Simulation summary

[our DFT code (r2SCAN)] beryllium-doped c-BN with a doping level of 10^19.2 cm⁻³, grown in 10^−3.5 bar of hydrogen at 1400 °C (anion share 1) and post-annealed at 575 °C (remark: hydrogen from H2 or its compound with the anion, whichever gives it the lower chemical potential; in holes, at the solubility limit): log₁₀(doping limit/cm⁻³) = 18.65
[VASP (PBEsol with hybrid band edges)] germanium–silicon with 50% silicon content, grown at 720 °C and doped with gallium to 10^20.11 atoms/cm³ (remark: in holes, at the solubility limit): log₁₀(doping limit/cm⁻³) = 19.92